r2SCAN+rVV10 predicts that Sb (0001) bonded to CaF2 (110) has an interlayer distance at the interface of 3.18 Å. DFT (r2SCAN) predicts that BIr2 (P63/mmc) has a ΔH_f of -0.15 eV/atom. r2SCAN+rVV10 predicts that cubic ScAl3 (110) on top of perovskite SrBiO3 (010) has a closest atomic contact across the interface of 1.76 Å and an interface dipole (ID) of -0.0427 eV. r2SCAN+rVV10 with HSE06 band edges gives orthorhombic Mo2C (111)/orthorhombic Si2N2O (110), coincidence cell 2 (remark: this method failed a lab check: a barrier's change between two metals on one substrate) an electron injection barrier of 3.67 eV and a hole injection barrier of 2.98 eV. r2SCAN+rVV10 gives tetragonal TiAlN2 (001) [rock salt (100)] on top of trigonal SrMg2N2 (10-11) (remark: this method failed a lab check: work of separation) a work of separation of 1.58 J m-2. r2SCAN+rVV10 gives marcasite-type OsSb2 (110) on top of hexagonal GaS (0001) a work of separation of 0.285 J m-2, a closest atomic contact across the interface of 3.44 Å and an interface dipole (ID) of -0.0754 eV. r2SCAN+rVV10 predicts that orthorhombic SrSi6N8 (100) on top of tetragonal SnO2 (100) has a work of separation of 3.71 J m-2, a closest atomic contact across the interface of 1.63 Å and an interface dipole (ID) of -0.0873 eV. r2SCAN+rVV10 predicts that orthorhombic LaYO3 (110) on top of orthorhombic RbO (011), coincidence cell 3 has a work of separation of 0.505 J m-2, a closest atomic contact across the interface of 2.40 Å and an interface dipole (ID) of 1.18 eV. HSE06 with r2SCAN's spin-orbit shift gives the 2D heterostructure W0.25Mo0.75S2/PtTe2 a calculated band gap of PtTe2 of 0.646 eV and a calculated band gap of W0.25Mo0.75S2 of 2.06 eV. r2SCAN+rVV10 with HSE06 band edges predicts that Aea2 Si2CN4(100) on Pca21 HfO2(110) has a valence-band edge of Si2CN4 above that of HfO2 of 0.942 eV and a conduction-band edge of Si2CN4 above that of HfO2 of 0.670 eV. r2SCAN+rVV10 predicts that L10 MnPt (001) on top of cubic InP (100), coincidence cell 2 has a closest atomic contact across the interface of 2.36 Å. r2SCAN+rVV10 gives 1T-PdTe2 (0001) on top of perovskite YScO3 (110) a closest atomic contact across the interface of 2.06 Å and an interface dipole (ID) of 1.57 eV. r2SCAN+rVV10 predicts that orthorhombic NbB (010) on top of tetragonal InGaAs2 (112) [zincblende (110)] has a closest atomic contact across the interface of 2.43 Å and an interface dipole (ID) of -0.710 eV. r2SCAN+rVV10 predicts that hexagonal Zn (0001) on top of cubic TiRu (111) has a work of separation of 4.04 J m-2, a closest atomic contact across the interface of 2.53 Å and a work function difference (Zn minus TiRu) of 0.00549 eV. r2SCAN with HSE06 band edges gives Os3Sr/ZrO2 (remark: a learned potential made the glass; doubtful) a hole injection barrier of 4.34 eV. r2SCAN+rVV10 with HSE06 band edges predicts that the triclinic In4Sn3O12 (001)/α-BaCu2S2 (001) heterojunction has a valence-band edge of In4Sn3O12 above that of BaCu2S2 of -2.73 eV and a conduction-band edge of In4Sn3O12 above that of BaCu2S2 of -1.98 eV. r2SCAN+rVV10 gives Ga2InN3 (Cm) a ΔH_f of -0.46 eV/atom. r2SCAN+rVV10 predicts that tetragonal BaSrTi2O6 (100) [perovskite (110)] on top of cubic SrTiO3 (110), coincidence cell 2 has a work of separation of 2.96 J m-2, a closest atomic contact across the interface of 1.99 Å and an interface dipole (ID) of -0.157 eV. r2SCAN+rVV10 with HSE06 band edges predicts that the zircon-type NbBO4 (100)/hexagonal MoTe2 (0001) heterojunction has a valence-band edge of NbBO4 above that of MoTe2 of -3.64 eV and a conduction-band edge of NbBO4 above that of MoTe2 of -0.545 eV. r2SCAN+rVV10 predicts that hexagonal ZrNi3 (0001) on top of hexagonal WSe2 (0001) (remark: this method failed a lab check: work of separation) has a work of separation of 1.02 J m-2. r2SCAN+rVV10 gives Cu(111) on HfC(001) (rock salt structure) a work of separation of 2.44 J m-2, an interfacial work of adhesion (bounded above by 2γ of the metal) of 2.44 J m-2, a Young contact angle θ_Y of 71.6 degrees and an interlayer distance at the interface of 2.15 Å. DFT (r2SCAN) gives Ir3Sb/Al2O3 (remark: a learned potential made the glass) a metal work function after separation from the dielectric of 4.52 eV and a rigid work of separation of 0.323 J m-2. HSE06+SOC gives the Cd0.8125Zn0.1875Se/Cd0.875Mg0.125S0.5Se0.5 heterojunction, coherently strained to (001)-oriented InP a conduction-band edge of Cd0.875Mg0.125S0.5Se0.5 above that of Cd0.8125Zn0.1875Se of 0.0924 eV, a valence-band edge of Cd0.8125Zn0.1875Se above that of Cd0.875Mg0.125S0.5Se0.5 of 0.343 eV, a calculated band gap of Cd0.8125Zn0.1875Se of 1.46 eV and a calculated band gap of Cd0.875Mg0.125S0.5Se0.5 of 1.89 eV. r2SCAN+rVV10 gives cubic BAs (110) on top of monoclinic BiScO3 (010) a work of separation of 1.57 J m-2 and a closest atomic contact across the interface of 1.36 Å. r2SCAN+rVV10 with HSE06 band edges predicts that the Mg (0001)/monolayer WSe2 contact (remark: this method failed a lab check: a barrier's change between two contacts, against spectra) has an electron injection barrier of 0.635 eV and a hole injection barrier of 1.11 eV. DFT (r2SCAN) predicts that Li2NiSn2 (I41/amd) has a modulus of elasticity in shear of 34 GPa and a modulus of elasticity of 85 GPa. DFT (r2SCAN) gives Ta0.9La0.1O2.4/4H-SiC (remark: a learned potential made the glass) an insulator mass density ρ of 7.07 g/cm^3 and an ε_∞ of the gate dielectric of 4.07. r2SCAN+rVV10 predicts that Ag (001) bonded to WO3 (010) (remark: this method failed a lab check: a work of adhesion's change between two substrates) has a work of separation of 0.710 J m-2, an interfacial work of adhesion (bounded above by 2γ of the metal) of 0.706 J m-2 and a Young contact angle θ_Y of 117 degrees. DFT (r2SCAN) predicts that Cu3Tc/ZrO2 (remark: a learned potential made the glass) has a metal work function after separation from the dielectric of 4.22 eV and a rigid work of separation of 1.28 J m-2. r2SCAN+rVV10 with HSE06 band edges predicts that C2/m Al2O3(100) on Fd-3m Si(110) has a valence-band edge of Al2O3 above that of Si of -2.28 eV and a conduction-band edge of Al2O3 above that of Si of 3.24 eV. Experimentally, the interface of Si with Al2O3 has a valence band offset of 3.03 eV (Si's edge is the higher, film, on H-terminated p-Si(100), XPS) and a conduction band offset of 2.2 eV (in size, film). r2SCAN+rVV10 predicts that P63/mmc Tb(0001) on Fm-3m InTe(100) has a work of separation of 2.38 J m-2, a closest atomic contact across the interface of 3.07 Å and a work function difference (Tb minus InTe) of -1.08 eV. r2SCAN+rVV10 with HSE06 band edges predicts that C2/m CuAl(001) on Ibam SiSe2(010) (remark: this method failed a lab check: a barrier's change between two metals on one substrate) has an electron injection barrier of 0.451 eV and a hole injection barrier of 2.21 eV.